Relaxed structures from a DFT study of the reaction WOF4* + Si* → WOF3* + SiF* on Si-terminated tetragonal WSi2(112) precovered with 14.5 Si per nm²

They can include metastable forms and reference structures, such as a clean host or a free molecule. Learned potentials proposed many of the starting structures, and made any amorphous part.

A slab (Si78W24), relaxed in rev-vdW-DF2 with the first 48 atoms held:
102
Lattice="12.8777 0 0 -3.2607 9.6582 0 0 0 30" pbc="T T F"
Si 3.079 3.092 6
Si 9.518 3.092 6
Si -0.154 6.311 6
Si 6.285 6.311 6
Si 3.051 9.531 6
Si 9.49 9.531 6
Si 5.51 2.3 6.67
Si 11.949 2.3 6.67
Si 2.276 5.519 6.67
Si 8.715 5.519 6.67
Si -0.957 8.739 6.67
Si 5.482 8.739 6.67
W 1.479 1.485 7.321
W 7.918 1.485 7.321
W 4.685 4.705 7.321
W 11.124 4.705 7.321
W 1.451 7.924 7.321
W 7.89 7.924 7.321
Si 3.887 0.671 7.973
Si 10.326 0.671 7.973
Si 0.654 3.89 7.973
Si 7.093 3.89 7.973
Si 3.86 7.109 7.973
Si 10.299 7.109 7.973
Si 3.085 3.098 8.643
Si 9.524 3.098 8.643
Si -0.148 6.317 8.643
Si 6.29 6.317 8.643
Si 3.057 9.537 8.643
Si 9.496 9.537 8.643
W 5.493 2.283 9.294
W 11.932 2.283 9.294
W 2.26 5.503 9.294
W 8.699 5.503 9.294
W -0.973 8.722 9.294
W 5.465 8.722 9.294
Si 1.462 1.468 9.946
Si 7.901 1.468 9.946
Si 4.668 4.688 9.946
Si 11.107 4.688 9.946
Si 1.435 7.907 9.946
Si 7.874 7.907 9.946
Si 3.893 0.676 10.616
Si 10.332 0.676 10.616
Si 0.66 3.896 10.616
Si 7.099 3.896 10.616
Si 3.866 7.115 10.616
Si 10.304 7.115 10.616
W 9.485 9.532 11.224
W 3.08 3.089 11.312
W 9.512 3.082 11.261
W -0.159 6.331 11.328
W 6.289 6.316 11.326
W 3.04 9.516 11.313
Si 5.503 2.259 11.898
Si 11.929 2.275 11.927
Si 2.25 5.51 11.912
Si 8.715 5.5 11.893
Si 5.477 8.715 11.905
Si -1.027 8.737 11.952
Si 1.441 1.479 12.493
Si 4.709 4.72 12.596
Si 7.957 7.995 12.562
Si 7.924 1.458 12.694
Si 11.105 4.672 12.659
Si 1.433 7.956 12.685
W 10.358 0.698 13.23
W 0.66 3.896 13.218
W 7.12 3.871 13.2
W 3.833 0.747 13.271
W 3.854 7.112 13.304
W 10.299 7.093 13.27
Si 9.544 3.121 13.846
Si 6.314 6.238 13.94
Si -0.2 6.263 13.917
Si 3.086 9.532 13.943
Si 3.114 3.246 13.953
Si 5.446 2.518 14.513
Si 8.709 5.488 14.49
Si 2.204 5.604 14.521
Si -1.086 8.79 14.528
Si 5.44 8.979 14.478
Si 12.215 1.869 14.581
Si 8.769 8.752 14.803
Si 1.887 1.559 15.032
Si -0.412 4.162 15.72
Si 4.859 0.349 15.797
Si 9.598 1.488 15.797
Si 7.728 3.287 15.822
Si 10.847 6.007 15.802
Si 4.79 6.069 15.757
Si 7.168 7.265 16.042
Si 3.407 8.011 16.126
Si -0.135 7.482 16.197
Si 3.823 3.925 16.284
Si 0.331 0.494 16.465
Si 1.698 5.01 16.763
Si 8.634 5.42 16.909
Si 5.527 8.97 16.873
Si 11.614 2.272 16.986
Si 5.61 2.387 16.955
Si 1.714 7.24 17.653
